DFT results

(11-20) trigonal ordered Sc0.5Al0.5N surface in P3m1, 6.7 Å thick film
functional: DFT (r2SCAN)
mean distance to the nearest neighbour: 1.887 Å
distance between the film's outermost nuclei: 5.232 Å
shortest distance between two atoms: 1.807 Å

SnPtS4 in C2/m, sheet, 2 layers
functional: PBE+D3(BJ)
mean distance to the nearest neighbour: 2.427 Å
height between the outermost atoms: 8.277 Å
mean spacing of the layers: 5.452 Å

ordered Hf0.5Ti0.5Si, slab model of the (010) surface, thickness: approx. 10 Å, indexing: ordered cell, substitution: Zr for outermost Hf
functional: DFT (PBE)
mean distance to the nearest neighbour: 2.522 Å
height between the outermost atoms: 9.332 Å
distance from a replaced site to the nearest atom of the rest of the film: 2.593 Å

FeSb2 in Pnnm, (001) surface, 4.7 Å film
functional: DFT (PBEsol)
remark: doubtful
mean distance to the nearest neighbour: 2.325 Å
distance between the film's outermost nuclei: 2.999 Å
shortest distance between two atoms: 1.945 Å

cubic ReTe2 (rhenium ditelluride) in Pa-3, (001) surface plane, 6.5 Å thick film
functional: DFT (PBEsol)
mean distance to the nearest neighbour: 2.695 Å
distance between the film's outermost nuclei: 3.538 Å
shortest distance between two atoms: 2.695 Å

rhombohedral ReSTe in R3m, 2D sheet, N = 2 layers
functional: PBE+D3(BJ)
mean distance to the nearest neighbour: 2.504 Å
height between the outermost atoms: 10.14 Å
mean spacing of the layers: 6.602 Å

rhombohedral MgIn2Se4 (magnesium indium selenide) in R-3m, 2D sheet, 1L
functional: rev-vdW-DF2
mean distance to the nearest neighbour: 2.596 Å
height between the outermost atoms: 10.23 Å
lattice constant a: 4.090 Å

Pd3SeS5, sheet
functional: DFT (PBEsol)
mean distance to the nearest neighbour: 2.379 Å
height between the outermost atoms: 2.582 Å
lattice constant a: 6.112 Å
mean distance from Pd to its 6 nearest neighbours: 2.387 Å

CdO (cadmium(II) oxide), slab model of the (110) surface, thickness ~14 Å, Cu replacing the outermost Cd atoms
functional: DFT-LDA
mean distance to the nearest neighbour: 2.051 Å
height between the outermost atoms: 11.65 Å
distance from a replaced site to the nearest atom of the rest of the film: 1.848 Å

tetrataenite (NiFe), (101) surface plane, 12.3 Å thick film
functional: DFT (PBE)
mean distance to the nearest neighbour: 2.485 Å
distance between the film's outermost nuclei: 10.23 Å
shortest distance between two atoms: 2.475 Å

(110) thortveitite-type magnesium diarsenate surface in C2/m, 10.2 Å thick film
functional: DFT (r2SCAN)
mean distance to the nearest neighbour: 1.749 Å
distance between the film's outermost nuclei: 9.465 Å
shortest distance between two atoms: 1.675 Å

(10-10) trigonal Ni2Ge3 surface in P-3m1, 7.0 Å thick film
functional: DFT (PBE)
mean distance to the nearest neighbour: 2.344 Å
distance between the film's outermost nuclei: 5.454 Å
shortest distance between two atoms: 2.287 Å

(110) orthorhombic ordered NiGe0.5Si0.5 surface in Pmm2, 6.8 Å thick film
functional: DFT (PBEsol)
mean distance to the nearest neighbour: 2.325 Å
distance between the film's outermost nuclei: 4.740 Å
shortest distance between two atoms: 2.279 Å

Ti2WGe6 in C222, (001) surface, 13.4 Å film
functional: DFT (PBEsol)
mean distance to the nearest neighbour: 2.602 Å
distance between the film's outermost nuclei: 11.35 Å
shortest distance between two atoms: 2.563 Å

beta-InSe in P63/mmc, sheet, 3 layers
functional: PBE+D3(BJ)
mean distance to the nearest neighbour: 2.661 Å
height between the outermost atoms: 22.12 Å
mean spacing of the layers: 8.371 Å

(001) pyrite-type palladium diselenide surface, 6.3 Å thick film
functional: DFT (PBEsol)
mean distance to the nearest neighbour: 2.463 Å
distance between the film's outermost nuclei: 4.631 Å
shortest distance between two atoms: 2.438 Å

TaSi2 (tantalum disilicide), slab model of the (0001) surface, thickness ~9 Å, Al replacing the outermost Si atoms
functional: DFT (PBEsol)
mean distance to the nearest neighbour: 2.595 Å
height between the outermost atoms: 6.930 Å
distance from a replaced site to the nearest atom of the rest of the film: 2.693 Å

(100) orthorhombic VCoSi surface in Pnma, 8.9 Å thick film
functional: DFT (PBEsol)
mean distance to the nearest neighbour: 2.307 Å
distance between the film's outermost nuclei: 8.623 Å
shortest distance between two atoms: 2.213 Å

(11-20) hexagonal YCd2 surface in P6/mmm, 5.0 Å thick film
functional: DFT (PBE)
mean distance to the nearest neighbour: 3.137 Å
distance between the film's outermost nuclei: 3.013 Å
shortest distance between two atoms: 3.116 Å

(11-20) hexagonal TaAl surface in P-6m2, 4.4 Å thick film
functional: DFT (PBE)
mean distance to the nearest neighbour: 2.726 Å
distance between the film's outermost nuclei: 2.858 Å
shortest distance between two atoms: 2.566 Å

BaZrTe6 in Amm2, sheet, 2 layers
functional: PBE+D3(BJ)
mean distance to the nearest neighbour: 3.089 Å
height between the outermost atoms: 22.54 Å
mean spacing of the layers: 13.01 Å

Y2Sc2InN5 in C2/m, (100) surface, 9.4 Å film
functional: DFT-LDA
mean distance to the nearest neighbour: 2.129 Å
distance between the film's outermost nuclei: 8.120 Å
shortest distance between two atoms: 1.990 Å

ScGaN2 in Pmmn, (010) surface, 6.7 Å film
functional: DFT (PBE)
mean distance to the nearest neighbour: 2.157 Å
distance between the film's outermost nuclei: 4.467 Å
shortest distance between two atoms: 2.126 Å

orthorhombic TiSiO4 (titanium orthosilicate) in Cmmm, (100) surface plane, 12.6 Å thick film
functional: DFT (PBE)
mean distance to the nearest neighbour: 1.794 Å
distance between the film's outermost nuclei: 12.20 Å
shortest distance between two atoms: 1.692 Å

ScInN2, (11-20) film, about 7 Å thick, with Y for the outermost Sc
functional: DFT (PBE)
mean distance to the nearest neighbour: 2.116 Å
height between the outermost atoms: 5.686 Å
distance from a replaced site to the nearest atom of the rest of the film: 2.177 Å

(11-20) rhombohedral ordered Ga0.125Al0.875 surface in R-3m, 4.1 Å thick film
functional: DFT-LDA
mean distance to the nearest neighbour: 2.812 Å
distance between the film's outermost nuclei: 2.928 Å
shortest distance between two atoms: 2.802 Å

rutile VO2 in P42/mnm, (001) surface, 5.7 Å film
functional: DFT (PBE)
mean distance to the nearest neighbour: 1.780 Å
distance between the film's outermost nuclei: 4.496 Å
shortest distance between two atoms: 1.746 Å

(111) fluorite-type iron disilicide surface, 12.4 Å thick film
functional: DFT (PBE)
mean distance to the nearest neighbour: 2.298 Å
distance between the film's outermost nuclei: 10.50 Å
shortest distance between two atoms: 2.283 Å

rhombohedral InSbTe3 in R3m, 2D sheet, 1L
functional: PBE+D3(BJ)
mean distance to the nearest neighbour: 2.967 Å
height between the outermost atoms: 7.123 Å
lattice constant a: 4.237 Å

(111) cubic MoCo3 surface in Pm-3m, 6.1 Å thick film
functional: DFT (PBEsol)
mean distance to the nearest neighbour: 2.469 Å
distance between the film's outermost nuclei: 4.026 Å
shortest distance between two atoms: 2.466 Å

rhombohedral CrSiTe3 (chromium silicon tritelluride) in R-3, 2D sheet, N = 2 layers
functional: rev-vdW-DF2
mean distance to the nearest neighbour: 2.538 Å
height between the outermost atoms: 10.29 Å
mean spacing of the layers: 6.843 Å

(010) monoclinic Co4HfZrSi4 surface in C2/m, 5.6 Å thick film
functional: DFT (PBE)
mean distance to the nearest neighbour: 2.335 Å
distance between the film's outermost nuclei: 4.050 Å
shortest distance between two atoms: 2.182 Å